Computed values

amorphous SiO2 with 4.1 OH per 100 Å² of surface, MoOF4 adsorbed, in-plane cell area 1.45 nm²
functional: transition-state theory on rev-vdW-DF2//r²SCAN+rVV10
remark: not checked against measurements; one patch of a glass that a learned potential made; the slab has a lower form
Arrhenius activation energy Ea,des for desorption of the intact molecule, T = 250 °C: 0.76 eV
log10(k_des/s⁻¹) for molecular desorption at 150 °C: 8.3
log10(k_des/s⁻¹) for molecular desorption at 250 °C: 10.1
log10(k_des/s⁻¹) for molecular desorption at 350 °C: 11.2
log10(k_des/s⁻¹) for molecular desorption at 450 °C: 12.1

β-Si3N4(0001) with surface group densities of 6.0 nm⁻² (OH) and 6.0 nm⁻² (NH), dicarbonyl(cyclopentadienyl)(ethyl)ruthenium adsorbed, in-plane cell area 1.50 nm²
functional: transition-state theory on r²SCAN+rVV10
remark: not checked against measurements; the slab has a lower form
Arrhenius activation energy Ea,des for desorption of the intact molecule, T = 250 °C: 0.63 eV
log10 A (s⁻¹), molecular desorption, 250 °C: 17.6
log10(k_des/s⁻¹) for molecular desorption at 150 °C: 10.0
log10(k_des/s⁻¹) for molecular desorption at 250 °C: 11.5
log10(k_des/s⁻¹) for molecular desorption at 350 °C: 12.4
log10(k_des/s⁻¹) for molecular desorption at 450 °C: 13.1

clean Ru(0001), RuO4 adsorbed on a full inhibitor layer of (dimethylamino)trimethylsilane (bound by SiMe3(NMe2) → SiC5H14N* + ½ H2; 1.9 per nm²), less one molecule per cell,, in-plane cell area 1.57 nm²
functional: transition-state theory on r²SCAN+rVV10
remark: not checked against measurements; with estimated vibrations
Arrhenius activation energy Ea,des for desorption of the intact molecule, T = 250 °C: 4.30 eV
log10 A (s⁻¹), molecular desorption, 250 °C: 17.7
log10(k_des/s⁻¹) for molecular desorption at 150 °C: -33.6
log10(k_des/s⁻¹) for molecular desorption at 250 °C: -23.7
log10(k_des/s⁻¹) for molecular desorption at 350 °C: -17.1

amorphous Al2O3 with 7.2 OH per 100 Å² of surface, MoO2Cl2 adsorbed on a full inhibitor layer of HCOOH (bound by HCOOH + OH* → CHO2* + H2O; 4.5 per nm²), in-plane cell area 1.11 nm²
functional: transition-state theory on ωB97M-V//r²SCAN+rVV10
remark: not checked against measurements; one patch of a glass that a learned potential made; the slab has a lower form; with estimated vibrations
Arrhenius activation energy Ea,des for desorption of the intact molecule, T = 400 °C: 1.06 eV
log10(k_des/s⁻¹) for molecular desorption at 250 °C: 7.6
log10(k_des/s⁻¹) for molecular desorption at 400 °C: 9.9
log10(k_des/s⁻¹) for molecular desorption at 550 °C: 11.3

amorphous HfO2 with 6.7 OH per 100 Å² of surface, bis(ethylcyclopentadienyl)ruthenium adsorbed on a full inhibitor layer of butanethiol (bound by BuSH + OH* → C4H9S* + H2O; 3.3 per nm²), in-plane cell area 1.19 nm²
functional: transition-state theory on ωB97M-V//r²SCAN+rVV10
remark: not checked against measurements; one patch of a glass that a learned potential made; with estimated vibrations
Arrhenius activation energy Ea,des for desorption of the intact molecule, T = 250 °C: 0.85 eV
log10(k_des/s⁻¹) for molecular desorption at 150 °C: 8.1
log10(k_des/s⁻¹) for molecular desorption at 250 °C: 10.1
log10(k_des/s⁻¹) for molecular desorption at 350 °C: 11.4

clean W(110), C6H6 adsorbed, in-plane cell area 1.13 nm²
functional: transition-state theory on r²SCAN+rVV10
Arrhenius activation energy Ea,des for desorption of the intact molecule, T = 250 °C: 2.96 eV
log10 A (s⁻¹), molecular desorption, 250 °C: 17.4
log10(k_des/s⁻¹) for molecular desorption at 150 °C: -17.9
log10(k_des/s⁻¹) for molecular desorption at 250 °C: -11.1
log10(k_des/s⁻¹) for molecular desorption at 350 °C: -6.6
log10(k_des/s⁻¹) for molecular desorption at 450 °C: -3.3